DFT results

Compound; Symmetry; System; Method; Remark; Result
NbRuCuAl; F-43m; -; DFT (PBEsol); -; B_0 203 GPa
LuAl₂GaN₄; #25; -; PET-MAD-S 1.6 (machine-learned potential); without LO-TO splitting; maximum zone-center phonon frequency (no LO-TO splitting) 727 cm-1
BaMgGa₃; #22; -; r2SCAN meta-GGA; -; "a 6.424 angstrom; lattice constant b 6.428 angstrom; lattice parameter c 11.47 angstrom; density 5.200 g/cc; mean nearest-neighbour (NN) spacing 2.846 angstrom; average nearest-neighbor distance around Ga (CN = 4) 2.732 angstrom"
LaCu₅; #216; -; DFT (PBEsol); -; B_0 114 GPa
KBeSb; #187; -; HSEsol; -; calculated E_g 1.19 eV
Ag3PdNi; P2/m; -; HSE06 hybrid DFT; doubtful; spin polarization around the Fermi energy -9.41 %
TiAs; #187; (0001)-plane biaxial strain: -1%; r2SCAN meta-GGA; without LO-TO splitting; maximum zone-center phonon frequency (no LO-TO splitting) 260 cm-1
SrAlGaB₂O₇; #146; (0001)-plane biaxial strain: +3%; r2SCAN meta-GGA; -; "strain energy per atom 14.69 meV atom⁻¹; average in-plane stress (σ_xx + σ_yy)/2 (tensile > 0) 5.491 GPa"
Fe₅Ga; #65; (001)-plane biaxial strain: -1.6%; DFT (PBEsol); -; magnetization M 1.77 Bohr magnetons per atom
MoP; P-6m2; +2.4% uniaxial strain along [1-100]; PET-MAD-S 1.6 (machine-learned potential); -; "strain energy per atom 7.648 meV atom⁻¹; uniaxial stress σ (positive in tension) 7.006 GPa"
SbInS₃; #161; -; vdW-DF; without LO-TO splitting; maximum zone-center phonon frequency (no LO-TO splitting) 279 cm-1
SrAs₃; #12; -; HSE06 hybrid DFT; doubtful: it includes the strain energy of another functional's geometry; formation enthalpy -0.66 eV per atom